First-principles data

At the DFT-LDA level, Sc5SnBi4 (I4/m) shows a density of states N(E) averaged over approximately E_F ± 0.2 eV of 0.330 states/eV per atom.

According to DFT (PBEsol), trigonal AuCu3Sn4(10-10) (P-3m1, No. 164) (10.8 Å film) (remark: doubtful) has a density of states N(E) averaged over approximately E_F ± 0.2 eV of 0.459 states/eV per atom.

According to DFT (PBEsol), trigonal Ti2Ru3Ga(10-10) (P-3m1, No. 164) (11.1 Å film) has a density of states N(E) averaged over approximately E_F ± 0.2 eV of 0.479 states/eV per atom.

According to r2SCAN meta-GGA, hexagonal TaWGe(10-10) (P-62m, No. 189) (18.3 Å film) has a density of states N(E) averaged over approximately E_F ± 0.2 eV of 0.436 states/eV per atom.

At the vdW-DF-cx level, tetragonal BaRhIrSn2(100) (P4/nmm, No. 129) (6.9 Å film) shows a density of states N(E) averaged over approximately E_F ± 0.2 eV of 0.597 states/eV per atom.

According to r2SCAN meta-GGA, the (010) surface of Nb5Te (Cmmm) (13.7 Å film) has a density of states N(E) averaged over approximately E_F ± 0.2 eV of 0.876 states/eV per atom.

At the DFT (PBEsol) level, tetragonal AuCu(101) (I41/amd, No. 141) (10.3 Å film) shows a density of states N(E) averaged over approximately E_F ± 0.2 eV of 0.305 states/eV per atom.

At the BLYP level, the (110) surface of Pt3Ag5 (P4/mmm) (5.9 Å film) shows a density of states N(E) averaged over approximately E_F ± 0.2 eV of 0.811 states/eV per atom.

According to r2SCAN+rVV10, an atomically thin sheet of tetragonal TiNbSe (P4/nmm, No. 129) (2 layers) has a density of states N(E) averaged over approximately E_F ± 0.2 eV of 0.573 states/eV per atom.

According to rev-vdW-DF2, the (10-10) surface of Sc3Pt2Ag3 (P-62m) (12.5 Å film) has a density of states N(E) averaged over approximately E_F ± 0.2 eV of 0.662 states/eV per atom.

At the DFT-LDA level, tetragonal Mg4ZrAg5(110) (P4/mmm, No. 123) (6.8 Å film) (remark: doubtful) shows a density of states N(E) averaged over approximately E_F ± 0.2 eV of 0.508 states/eV per atom.

According to HSE06 hybrid DFT, tetragonal Hf4VN4(100) (I4/m, No. 87) (3.4 Å film) has a density of states N(E) averaged over approximately E_F ± 0.2 eV of 0.267 states/eV per atom, a DOS spin polarization near E_F of 8.24 % and a largest single-site spin moment (m_max) of 2.018 Bohr magnetons.

At the HSE06 hybrid DFT level, hexagonal Zr3PdAu2Zn3(10-10) (P-62m, No. 189) (6.4 Å film) shows a density of states N(E) averaged over approximately E_F ± 0.2 eV of 0.659 states/eV per atom.

At the r2SCAN meta-GGA level, monoclinic RhPtPd4(001) (C2/m, No. 12) (8.4 Å film) shows a density of states N(E) averaged over approximately E_F ± 0.2 eV of 2.138 states/eV per atom.

At the HSE06 hybrid DFT level, tetragonal W2MoGe3Si3(110) (I4mm, No. 107) (6.9 Å film) shows a density of states N(E) averaged over approximately E_F ± 0.2 eV of 0.512 states/eV per atom.

According to rev-vdW-DF2, beta-diniobium carbide(10-10) (20.2 Å film) has a density of states N(E) averaged over approximately E_F ± 0.2 eV of 0.521 states/eV per atom.